First-principles data

r2SCAN gives Y4Lu4C3N (C2/m) a DOS within ~0.4 eV of E$_F$ of 0.604 states/eV per atom and an alloy formation enthalpy from the R$\bar{3}$m parent compounds Y$_8$C$_3$N and Lu$_8$C$_3$N of 2.743 meV atom⁻¹.

r2SCAN gives a neutral native B interstitial in Pd$_7$B$_3$ (P6$_3$mc) (40-atom host supercell) a DOS within ~0.4 eV of E$_F$ of 0.319 states/eV per atom.

WC predicts that the neutral N interstitial in NbSi$_2$ (P3$_1$12) (27-atom host supercell) has a DOS within ~0.4 eV of E$_F$ of 0.298 states/eV per atom.

PBEsol gives a neutral Ni vacancy in NiPS (Pca21) (24-atom cell) a DOS within ~0.4 eV of E$_F$ of 0.451 states/eV per atom.

PBEsol predicts that Ru substituting for Rh in Hf3RhCu2Al3 (P31m) (1 in 6) has a DOS within ~0.4 eV of E$_F$ of 0.670 states/eV per atom.

PBEsol gives Al$_5$Cu$_3$Ir$_2$ (C2/m) a DOS within ~0.4 eV of E$_F$ of 0.303 states/eV per atom.

HSE06 gives Ag at the In position in InRuLa$_3$ (R3c) (sublattice concentration 1/6) a DOS within ~0.4 eV of E$_F$ of 0.596 states/eV per atom.

r2SCAN+SOC predicts that a neutral Sn vacancy (site 1 of 3) in Sn$_4$Cu$_3$AuSr$_2$ (P$\bar{4}$m2) (30-atom host supercell) has a DOS within ~0.4 eV of E$_F$ of 0.403 states/eV per atom.